α-quartz SiO2 in P3221, Sb on Si's site, net spin 1 μB at charge 0 and 0 μB at charge -1, in a metastable form at charge 0 | r²SCAN (remark: such values missed their lab check) | relaxation energy (charge 0, from the geometry of charge -1) 1.30 eV | Huang Rhys factor (charge 0, from the geometry of charge -1) 49 | effective phonon energy (charge 0, along the 0/-1 configuration coordinate) 21 meV | relaxation energy (charge -1, from the geometry of charge 0) 1.48 eV | Huang Rhys factor (charge -1, from the geometry of charge 0) 46 | effective phonon energy (charge -1, along the 0/-1 configuration coordinate) 27 meV
diamond cubic silicon in Fd3̄m, no. 227, nitrogen interstitial adjacent to substitutional sulfur, M_tot = 0 μ_B at q = +1, M_tot = 1 μ_B at q = 0 | r²SCAN (remark: depends on the cell's size; such values missed their lab check) | relaxation energy (charge +1, from the geometry of charge 0) 0.02 eV | Huang Rhys factor (charge +1, from the geometry of charge 0) 0.79 | effective phonon energy (charge +1, along the +1/0 configuration coordinate) 28 meV | relaxation energy (charge 0, from the geometry of charge +1) 0.02 eV | Huang Rhys factor (charge 0, from the geometry of charge +1) 0.71 | effective phonon energy (charge 0, along the +1/0 configuration coordinate) 26 meV
InGaZnO4 in P2/m, Zn on In's site, with its cations ordered, on the In site with 6 O neighbours at a mean 2.19 Å, net spin 2 μB at charge +1 and 1 μB at charge 0 | HISS (remark: from an extrapolated curve; such values missed their lab check) | relaxation energy (charge +1, from the geometry of charge 0) 1.15 eV
wurtzite GaN in P63mc, Si on N's site, net spin 1 μB at charge +4 and 0 μB at charge +3, in a metastable form at charge +4 | r²SCAN (remark: it has rearranged away from the named sites; one charge is never the lowest (negative U); the same atoms are lower as another defect; an unsure charge correction; such values missed their lab check) | relaxation energy (charge +4, from the geometry of charge +3) 0.59 eV | Huang Rhys factor (charge +4, from the geometry of charge +3) 21 | effective phonon energy (charge +4, along the +4/+3 configuration coordinate) 23 meV | relaxation energy (charge +3, from the geometry of charge +4) 0.62 eV | Huang Rhys factor (charge +3, from the geometry of charge +4) 22 | effective phonon energy (charge +3, along the +4/+3 configuration coordinate) 23 meV